Simulation summary

Calculations on FrBrCl [C2/m] (at 3 GPa) with PET-MAD-S 1.6+D3(BJ) (machine-learned potential) yield a cell volume per atom of 35.0 Å^3/atom.
With PBEsol, we obtain for LiZnSBr [P3m1] (on the lattice of LiCdSBr) (remark: without LO-TO splitting) a top zone-centre optical mode of 308 cm⁻¹.